{"formula": "Fe1 Pd2 S2", "sg": "Ibam", "xc": "DFT-HSE06", "remark": "doubtful: it includes the strain energy of another functional's geometry", "E_f [eV per atom]": -0.11}
{"formula": "BaMg2Sn2", "sg": "P4/nmm", "xc": "DFT-r2SCAN", "E_f [eV per atom]": -0.58}
{"formula": "Bi2 Ga2 Hf1 Pt4 Zr3", "sg": "C2", "xc": "PET-OMAD-S (machine-learned potential)", "E_f [eV per atom]": -0.86}
{"formula": "VCr2Mn", "sg": "I4/mmm", "xc": "DFT-r2SCAN", "remark": "doubtful: it includes the strain energy of another functional's geometry", "E_f [eV per atom]": 0.13}
{"formula": "O2 Pd1 Rb2", "sg": "Cmc21", "xc": "DFT-PBEsol", "E_f [eV per atom]": -1.01}
{"formula": "Pd1 Pt2 Sc3 Sn3", "sg": "P-62m", "xc": "DFT-r2SCAN", "E_f [eV per atom]": -1.02}
{"formula": "Al4 Co1 Ir1 Rh1", "sg": "Amm2", "xc": "MACE-MPA-0 (machine-learned potential)", "E_f [eV per atom]": -0.77}
{"formula": "Cu2 Li1 P2 Y1", "sg": "P-3m1", "xc": "optB88-vdW", "remark": "doubtful: it includes the strain energy of another functional's geometry", "E_f [eV per atom]": -0.83}